Computed values

## Hg2Mg2Ca (#139)
DFT-LDA results
lowest zone-center optical phonon frequency (negative if imaginary): 65.33 cm-1

## ZnFe6Ge (#123), -0.8% biaxial strain in the (001) plane
GGA-PBEsol results
lowest zone-center optical phonon frequency (negative if imaginary): 154.2 cm-1

## AlMn (#63)
HSE results
lowest zone-center optical phonon frequency (negative if imaginary): 90.82 cm-1

## Ce2N2Te (#164)
GGA-PBEsol results
lowest zone-center optical phonon frequency (negative if imaginary): 100.1 cm-1

## SnPtPd2 (#123), -1.5% biaxial strain in the (001) plane
MACE-MPA-0 (machine-learned potential) results
lowest zone-center optical phonon frequency (negative if imaginary): 93.86 cm-1

## In2ScLuN4 (#139), at 8 GPa
PET-OMAD-S (machine-learned potential) results
lowest zone-center optical phonon frequency (negative if imaginary): 133.0 cm-1

## ZrIn2MgN4 (#121)
GGA-PBEsol results
lowest zone-center optical phonon frequency (negative if imaginary): 128.2 cm-1
average high-frequency dielectric constant: 6.708
mean long-wavelength refractive index: 2.590
birefringence (ne − no): 0.037

## NiHfP (#187), +1.2% biaxial strain in the (0001) plane
r²SCAN results
lowest zone-center optical phonon frequency (negative if imaginary): 128.6 cm-1

## AuSiP2 (P-4m2)
PET-OMat-S (machine-learned potential) results
lowest zone-center optical phonon frequency (negative if imaginary): 90.11 cm-1

## Cu5Rh (#65), +1.8% shear strain between [100] and [001]
GGA-PBEsol results
lowest zone-center optical phonon frequency (negative if imaginary): 146.2 cm-1

## SrBaAsI (#160), -1.6% biaxial strain in the (11-20) plane
r²SCAN results
lowest zone-center optical phonon frequency (negative if imaginary): 58.33 cm-1

## ordered Ba0.75Ca0.25Se (#65)
PET-OMAD-S (machine-learned potential) results
lowest zone-center optical phonon frequency (negative if imaginary): 52.55 cm-1
Tr(κL)/3 at room temperature: 2.829 W/mK
orientation-averaged phonon thermal conductivity at room temperature for isotopically pure material: 2.852 W/mK

## OsRuFe2P8 (C2/m), +2% uniaxial strain along [001]
SevenNet-0+D3(BJ) (machine-learned potential) results
lowest zone-center optical phonon frequency (negative if imaginary): -156.3 cm-1

## Na2KPO3S (#8)
GGA-PBEsol results
lowest zone-center optical phonon frequency (negative if imaginary): 76.56 cm-1
average high-frequency dielectric constant: 2.810
mean long-wavelength refractive index: 1.676

## AsSeCl (#12)
r²SCAN+D3(BJ) results
lowest zone-center optical phonon frequency (negative if imaginary): 51.51 cm-1

## CuCa2O3 (#71), -3% uniaxial strain along [100]
HSEsol results
lowest zone-center optical phonon frequency (negative if imaginary): 163.7 cm-1

## SnNa2K2O4 (#12)
HSE results
lowest zone-center optical phonon frequency (negative if imaginary): 112.8 cm-1

## AgMgNaF6 (#149), on the lattice of NaMgCuF6
SevenNet-l3i5 (machine-learned potential) results
lowest zone-center optical phonon frequency (negative if imaginary): 114.3 cm-1

## GaAgTi6 (#187)
PET-OMat-S (machine-learned potential) results
lowest zone-center optical phonon frequency (negative if imaginary): 118.4 cm-1

## Sn2CdPbSb4 (#82), -0.8% biaxial strain in the (001) plane
GGA-PBEsol results
lowest zone-center optical phonon frequency (negative if imaginary): 14.86 cm-1

## CaSr2SbBr2Cl (#123)
GGA-PBEsol results
lowest zone-center optical phonon frequency (negative if imaginary): 33.78 cm-1

## ZnIr2V (#123), at 2 GPa
GGA-PBEsol results
lowest zone-center optical phonon frequency (negative if imaginary): 90.36 cm-1

## TaTiGe (#139)
HSE12s results
lowest zone-center optical phonon frequency (negative if imaginary): 125.1 cm-1

## Ga2Al2P3Sb (C2), at 6 GPa
PET-OMat-S (machine-learned potential) results
lowest zone-center optical phonon frequency (negative if imaginary): 74.74 cm-1

## Ni3Sn-type InSc3
PET-OMAD-S (machine-learned potential) results
lowest zone-center optical phonon frequency (negative if imaginary): 90.42 cm-1

## AlGa2NP2 (#44)
GGA-PBEsol results
lowest zone-center optical phonon frequency (negative if imaginary): 89.45 cm-1

## Lu2C3N6 (#155), +1.5% biaxial strain in the (10-10) plane
GGA-PBEsol results
lowest zone-center optical phonon frequency (negative if imaginary): 88.65 cm-1
average high-frequency dielectric constant: 3.984
mean long-wavelength refractive index: 1.996

## Cu2ScLuO2Se2 (#99)
MACE-MPA-0 (machine-learned potential) results
lowest zone-center optical phonon frequency (negative if imaginary): 16.95 cm-1

## Al2BAs3 (#156)
GGA-PBEsol results
lowest zone-center optical phonon frequency (negative if imaginary): 61.39 cm-1
Tr(κL)/3 at room temperature: 30.07 W/mK
κL (⊥ c, 300 K): 31.90 W/mK
c-axis lattice thermal conductivity at room temperature: 26.39 W/mK
orientation-averaged phonon thermal conductivity at room temperature for isotopically pure material: 30.24 W/mK

## AlIn2As3 (#20)
GGA-PBEsol results
lowest zone-center optical phonon frequency (negative if imaginary): 48.67 cm-1
Tr(κL)/3 at room temperature: 12.04 W/mK
orientation-averaged phonon thermal conductivity at room temperature for isotopically pure material: 12.06 W/mK

## B20 CoSi, -1.5% uniaxial strain along [111]
vdW-DF2 results
lowest zone-center optical phonon frequency (negative if imaginary): 149.7 cm-1

## PtRh2Sc (#123)
BEEF-vdW results
lowest zone-center optical phonon frequency (negative if imaginary): 141.0 cm-1